DFT results

Crystal; Case; Method; Remark; Energy of adsorption (negative = exothermic) [eV]
RuCl2(CO)3 on Al-precovered Ru(0001) (13.2 Al/nm²); 1.59 nm² cell; r2SCAN+rVV10//rev-vdW-DF2; "the same calculation in rev-vdW-DF2 missed its lab check on clean surfaces; an adsorbed state may be short-lived; it may split as it lands; the search may have missed a lower arrangement of the layer"; -4.19